DFT results

PBEsol gives MgCo3O4 (space group Pmm2) (at 10 GPa) a lattice constant a of 3.047 Å, a lattice constant b of 6.441 Å, a lattice constant c of 4.007 Å, a density of 5.598 g/cm³, a mean distance to the nearest neighbour of 1.842 Å and a mean distance from the Co site to its 4 nearest neighbours of 1.884 Å.
rev-vdW-DF2 predicts that ordered Mo$_{0.75}$W$_{0.25}$S$_2$ (space group Pmm2, orthorhombic) (-1.6% biaxial strain in the (010) plane) (remark: doubtful) has a mean electron mass of 0.67 m_e.
PBEsol gives ordered Zr$_{0.5}$Ti$_{0.5}$Si (space group Pmc2$_1$, orthorhombic) (+1% uniaxial strain along [001]) a density of states within about 0.2 eV of the Fermi level of 0.303 states/eV per atom, an energy relative to the unstrained cell of 0.857 meV/atom and a uniaxial stress, positive in tension of 1.694 GPa.
SevenNet-l3i5+D3(BJ) (machine-learned potential) predicts that ordered Sn$_{0.5}$Si$_{0.5}$O$_2$ (space group P2$_1$, monoclinic) (+1% biaxial strain in the (010) plane) has a volume of 14.6 Å³/atom.
rev-vdW-DF2 gives Bi$_2$CoNiO$_6$ (space group P4mm, tetragonal) a volume of 11.6 Å³/atom.
PBE gives Ti5Nb2N7 (space group C2/m) (C2/m order with 38% unlike pairs) a density of 6.243 g/cm³, a mean distance to the nearest neighbour of 2.121 Å, a lattice constant a of 10.12 Å, a lattice constant b of 3.034 Å, a lattice constant c of 9.111 Å and a β of the conventional cell of 95.88 °.
PET-OMat-S (machine-learned potential) predicts that PtNi$_6$CuAl$_8$ (space group Pmmm, orthorhombic) has an energy of formation of -0.64 eV/atom.
PBE predicts that Cu2InAlSe4 (space group P-3m1) has a mean electron mass of 0.13 m_e.